DFT results

Within HSE06, Hf2ZrAgN (space group P4/mmm) is found to have a mean density of states in a window of roughly ±0.4 eV centred on E$_F$ of 0.369 states/eV per atom.
The point defect $\mathrm{Hg_{Ga}}$ in D03 GaFe$_3$ (space group Fm$\bar{3}$m) (1 of 8 replaced) was studied in PBEsol, where its mean density of states in a window of roughly ±0.4 eV centred on E$_F$ equals 0.950 states/eV per atom, its spin polarisation in the vicinity of the Fermi level equals -35.69 %, its total magnetic moment per cell equals 49.18 μ_B and its max. atomic spin moment m$_s$ equals 2.465 μ_B.
The point defect $\mathrm{Sn_{As}}$ in Pd$_2$AsTe (space group P2$_1$/c) (1 of 8 replaced) was studied in HSE12, where its mean density of states in a window of roughly ±0.4 eV centred on E$_F$ equals 0.339 states/eV per atom.
Within LDA, the neutral point defect $\mathrm{Vac_{Ca}}$ in CaIn$_5$O$_8$ (calcium indium oxide) (space group F$\bar{4}$3m) (supercell size: 56 atoms) is found to have a mean density of states in a window of roughly ±0.4 eV centred on E$_F$ of 0.042 states/eV per atom.
Within HSE06, La$_3$Rh$_2$In$_3$ intermetallic (space group P$\bar{1}$) is found to have a mean density of states in a window of roughly ±0.4 eV centred on E$_F$ of 0.427 states/eV per atom.
Vanadium on the Ti site in Hf$_5$TiN$_6$ (hafnium titanium nitride) (space group P$\bar{6}$m2) (1 of 4 replaced) was studied in HSE06, where its mean density of states in a window of roughly ±0.4 eV centred on E$_F$ equals 0.207 states/eV per atom.
LaNiN (lanthanum nickel nitride) (space group P4$_2$/mmc) was studied in r²SCAN, where its mean density of states in a window of roughly ±0.4 eV centred on E$_F$ equals 0.474 states/eV per atom.
Within r²SCAN, the neutral point defect $\mathrm{Vac_{Ga}}$ in MgAu$_8$Ga$_2$ intermetallic (space group P$\bar{1}$) (supercell size: 33 atoms) is found to have a mean density of states in a window of roughly ±0.4 eV centred on E$_F$ of 0.248 states/eV per atom.